Computed values

Crystal	Space group	lab value	Theory	E_f [eV atom⁻¹]
Be3Te8SeO16F12	No. 6	-	vdW-DF-cx	-1.73
La2Mg3Ge3	No. 62	-	r2SCAN	-0.70
Cu3AlO6	C2/m	-	r2SCAN	-1.24
ZnSb2	No. 141	-	r2SCAN+rVV10	-0.04
cobalt trifluoride	No. 65	CoF3 (R-3c): formation enthalpy -193.8 kcal/mol (298 K)	r2SCAN+U	-2.10
Ge5OSe4	No. 62	-	r2SCAN+rVV10	-0.35
Y7Ge	Pnma	-	r2SCAN	-0.25
Sr2Gd2O5	No. 63	-	r2SCAN	-3.36
K4HfTi3Te8	R-3m	-	r2SCAN	-1.07
Ag5PO4	No. 2	-	r2SCAN+rVV10	-0.98
Ru3P4	No. 2	-	r2SCAN+rVV10	-0.60
Ti5ReO12	No. 13	-	r2SCAN+U	-2.98
La2MgSnTe6	No. 129	-	r2SCAN+rVV10	-1.22
SrSn2Sb2	No. 166	-	r2SCAN+rVV10	-0.51
TiSi2O5	No. 1	-	r2SCAN	-2.91
BaAuGaSe3	P4cc	-	r2SCAN+rVV10	-1.15